Computed values

a-InZnO (In:Zn = 5:1), In atom (bonded to 6 O; 3.96 Å from the defect) at an O vacancy holding one H (charge -1; as H on metal; the missing O was bonded to 3 In; nearest metals In at 1.7 Å, In at 2.0 Å, In at 2.3 Å, In at 2.9 Å and Zn at 3.4 Å) by r²SCAN (remark: not checked against measurements; a learned potential made the glass; the structure isn't a minimum in HSE06; it may ionize in a larger cell; metals trap two of the electrons, and in HSE06 such forms are almost never as stable as charge +1; without the cell's charged background, about 0.2 eV higher per unit of positive charge; with the core hole its sign may differ) → In 1s binding energy shift in the initial-state approximation, relative to the In mean in the pristine film -0.05 eV, initial-state ΔBE(In 1s) vs. the same atom without the defect -0.09 eV
amorphous In-Ga oxide (In:Ga = 2:1), In atom (with a share of the trapped electrons; neighbours O at 2.16, 2.19, 2.26, 2.29 and 2.35 Å; nearest metal In at 2.75 Å; 2.08 Å from the defect) at an O vacancy (charge 0; the missing O was bonded to 4 In; nearest metals In at 1.8 Å, In at 2.1 Å, In at 2.3 Å, In at 2.7 Å and Ga at 3.7 Å) by r²SCAN (remark: not checked against measurements; a learned potential made the glass; with the core hole its sign may differ) → In 1s binding energy shift in the initial-state approximation, relative to the In mean in the pristine film 0.17 eV, initial-state ΔBE(In 1s) vs. the same atom without the defect 0.24 eV